Ni1 Rh2 Zn3 Zr3 in P$\bar{6}$2m, #189 was studied in r2SCAN, where its plasma energy ħω_p equals 3.49 eV, its Fermi-surface rms average of v$_{F}$ equals 3.40 ×10⁵ m/s, its bulk resistivity × electron mean free path equals 14.8 ×10⁻¹⁶ Ω m², its lowest free-carrier plasma energy equals 2.80 eV, its max. plasma freq. equals 4.57 eV and its ρλ product along the best axis equals 9.43 ×10⁻¹⁶ Ω m².
Ir1 Sc1 Ti1 Zn1 in F$\bar{4}$3m, #216 was studied in r2SCAN, where its plasma energy ħω_p equals 2.34 eV, its Fermi-surface rms average of v$_{F}$ equals 2.59 ×10⁵ m/s and its bulk resistivity × electron mean free path equals 24.9 ×10⁻¹⁶ Ω m².
Within r2SCAN, Hf4Ta2C3As3 in C2/c is found to have a plasma energy ħω_p of 3.41 eV, a Fermi-surface rms average of v$_{F}$ of 5.34 ×10⁵ m/s, a bulk resistivity × electron mean free path of 23.0 ×10⁻¹⁶ Ω m², a lowest free-carrier plasma energy of 2.48 eV, a max. plasma freq. of 3.80 eV and a ρλ product along the best axis of 18.4 ×10⁻¹⁶ Ω m².
LaAg5Al7 in Imm2 was studied in r2SCAN, where its plasma energy ħω_p equals 4.67 eV, its Fermi-surface rms average of v$_{F}$ equals 7.78 ×10⁵ m/s, its bulk resistivity × electron mean free path equals 18.1 ×10⁻¹⁶ Ω m², its lowest free-carrier plasma energy equals 4.24 eV, its max. plasma freq. equals 5.19 eV and its ρλ product along the best axis equals 14.9 ×10⁻¹⁶ Ω m².